{"formula": "a free-standing (100) film of 6 cation layers cut from cubic (fluorite, Fm-3m) CeO2", "case": "with 1 × (O added as a peroxide) on each face per 29 Å² cell", "xc": "r2SCAN+rVV10", "remark": "not checked against measurements", "change from the bulk in the spacing between cation layers 1 and 2 (counted from the surface, mean of both faces) [%]": 0.3, "change from the bulk in the spacing between cation layers 2 and 3 (counted from the surface, mean of both faces) [%]": 0.3, "change from the bulk in the spacing between cation layers 3 and 4 (counted from the surface, mean of both faces) [%]": 0.1}
{"formula": "vacuum-separated Hf0.5Zr0.5O2 (111) slab containing 2 cation planes and constructed from the non-centrosymmetric orthorhombic structure (space group Pca2_1)", "case": "polar c axis, layer-by-layer Hf/Zr ordering, coverage of 4 H2O on each face with 1 H⁺ relocated from the positive to the negative face, both per 45 Å²", "xc": "r2SCAN+rVV10", "remark": "not checked against measurements", "change from the bulk in the spacing between cation layers 1 and 2 (counted from the polarization's positive face) [%]": -0.1}
{"formula": "vacuum-separated HfO2 (111) slab containing 5 cation planes and constructed from the non-centrosymmetric orthorhombic structure (space group Pca2_1)", "case": "polar axis along c, 1×2 supercell, 1 O²⁻ transferred from the negative to the positive surface per 90 Å²", "xc": "r2SCAN+rVV10", "remark": "not checked against measurements", "change from the bulk in the spacing between cation layers 1 and 2 (counted from the polarization's positive face) [%]": -0.6, "change from the bulk in the spacing between cation layers 2 and 3 (counted from the polarization's positive face) [%]": -0.3}
{"formula": "6-cation-layer brookite TiO2(111) slab in vacuum", "case": "indices based on a 9.2 × 5.4 × 5.1 Å unit cell, bare surfaces", "xc": "r2SCAN+rVV10", "remark": "this method missed its lab check", "change from the bulk in the spacing between cation layers 1 and 2 (counted from the surface, mean of both faces) [%]": -0.4, "change from the bulk in the spacing between cation layers 2 and 3 (counted from the surface, mean of both faces) [%]": 0.3, "change from the bulk in the spacing between cation layers 3 and 4 (counted from the surface, mean of both faces) [%]": -0.1}
{"formula": "free-standing GeO2(101) thin film (rutile, P42/mnm, 6 cation layers)", "case": "2×1 supercell, 6 H2O adsorbed on each surface per 46 Å² cell", "xc": "r2SCAN+rVV10", "remark": "not checked against measurements", "change from the bulk in the spacing between cation layers 1 and 2 (counted from the surface, mean of both faces) [%]": 0.6, "change from the bulk in the spacing between cation layers 2 and 3 (counted from the surface, mean of both faces) [%]": -0.1, "change from the bulk in the spacing between cation layers 3 and 4 (counted from the surface, mean of both faces) [%]": 0.0}